Computed values

Compound	Symmetry	Method	Remark	Direct absorption onset at α = 1 μm⁻¹ [eV]	Calculated absorption edge offset above E_g [eV]	Direct absorption onset at α = 10 μm⁻¹ [eV]	Coefficient of direct absorption for 589 nm light [per μm]	Photovoltaic efficiency limit of a 0.5 μm film from direct optical transitions [%]
triclinic K₂SnS₃ (potassium trithiostannate)	No. 2	r²SCAN+rVV10 shifted to the HSE06 gap	-	3.44	0.06	3.89	0.00	1.5
monoclinic NdBrCl₂	No. 11	r²SCAN+rVV10 shifted to the HSE06 gap	4f levels left out	5.24	0.27	5.63	0.00	0.0
C2H8FN4O4P	Cc	r²SCAN+rVV10 shifted to the HSE06 gap	-	6.63	0.00	6.64	0.00	0.0
triclinic HgGaCl₄	No. 2	r²SCAN+rVV10 shifted to the HSE06 gap	-	4.02	0.15	4.04	0.00	0.0
monoclinic ordered Rb₀.₅K₀.₅NO₃	No. 15	r²SCAN shifted to the HSE06 gap	-	6.47	1.31	6.58	0.00	0.0
fluorapatite (calcium fluoride phosphate)	-	r²SCAN shifted to the HSE06 gap	-	8.19	0.71	8.48	0.00	0.0
tetragonal CsNdF₄	No. 123	r²SCAN shifted to the HSE06 gap	4f levels left out	8.42	0.55	9.66	0.00	0.0
rhombohedral CaMg₂TeO₆	No. 146	r²SCAN shifted to the HSE06 gap	-	5.30	0.31	5.79	0.00	0.0
orthorhombic CrPaO₄	No. 60	r²SCAN+U shifted to the HSE06 gap	-	4.29	0.08	4.65	0.00	0.0
MgO	Ibam	r²SCAN shifted to the HSE06 gap	-	4.82	0.07	5.81	0.00	0.0
tetragonal Li₂GaH₅	No. 141	r²SCAN shifted to the HSE06 gap	-	4.79	0.17	4.99	0.00	0.0
tetragonal NaBrF₄ (sodium tetrafluorobromate)	No. 140	r²SCAN shifted to the HSE06 gap	-	6.11	1.25	6.33	0.00	0.0
triclinic CdGa₂SeS₃	No. 1	r²SCAN shifted to the HSE06 gap	-	3.07	0.08	3.95	0.00	3.9
monoclinic Na₃Ba₂PaS₆	No. 12	r²SCAN+rVV10 shifted to the HSE06 gap	-	3.57	0.32	3.64	0.00	1.4
monoclinic C₉H₁₇NO₃	No. 4	r²SCAN+rVV10 shifted to the HSE06 gap	-	6.57	0.02	6.64	0.00	0.0
triclinic C₁₄H₁₂Cl₂O₂	No. 2	r²SCAN+rVV10 shifted to the HSE06 gap	-	3.18	0.49	3.19	0.00	1.9
C24H32CuN4O6	P-1	r²SCAN+rVV10 shifted to the HSE06 gap	-	4.32	0.41	5.40	0.00	0.0
rhombohedral Ba₂Pb(AsO₄)₂	No. 166	r²SCAN shifted to the HSE06 gap + spin-orbit coupling	-	5.11	0.22	5.11	0.00	0.0
monoclinic Sr₂SnO(PO₄)₂	No. 15	r²SCAN shifted to the HSE06 gap	-	6.04	0.48	6.88	0.00	0.0
tetragonal Cs₂TlCd₂F₇	No. 139	r²SCAN shifted to the HSE06 gap	-	6.21	0.45	6.27	0.00	0.0
triclinic VOF₂ (vanadium oxydifluoride)	No. 1	r²SCAN+U shifted to the HSE06 gap	-	3.60	0.64	3.81	0.00	2.0
BaGd2PdO5	P4/mbm	r²SCAN shifted to the HSE06 gap	-	4.10	0.15	4.37	0.00	0.0
triclinic C₂₄H₃₂Cl₄N₈O₂Pt	No. 2	r²SCAN+rVV10 shifted to the HSE06 gap	-	2.86	0.00	4.06	0.00	2.4
C10H12N6O2	P21/c	r²SCAN+rVV10 shifted to the HSE06 gap	-	4.76	0.41	4.79	0.00	0.0
trigonal CdNpTiO₆	No. 163	r²SCAN shifted to the HSE06 gap	-	3.78	0.32	4.49	0.00	0.4
CaMnF5	C2/c	r²SCAN+U shifted to the HSE06 gap	-	4.01	0.15	6.62	0.00	0.0
triclinic C₄H₁₃N₃NiO₆V₂	No. 2	r²SCAN+rVV10 shifted to the HSE06 gap	-	3.03	0.04	3.75	0.00	4.3
CsInO2	Pna21	r²SCAN shifted to the HSE06 gap	-	3.47	0.03	4.01	0.00	1.4
rhombohedral Bi₂MgSnO₆	No. 146	r²SCAN shifted to the HSE06 gap + spin-orbit coupling	-	4.00	0.20	4.05	0.00	0.0
orthorhombic CaO (calcium oxide)	No. 63	r²SCAN shifted to the HSE06 gap	-	5.12	0.21	5.61	0.00	0.0
TlPaCl6	C2/m	r²SCAN+rVV10 shifted to the HSE06 gap	-	4.20	0.27	4.66	0.00	0.0
monoclinic Pb₃V₄O₃F₁₉	No. 9	r²SCAN+U shifted to the HSE06 gap	-	5.17	1.79	5.45	0.00	0.3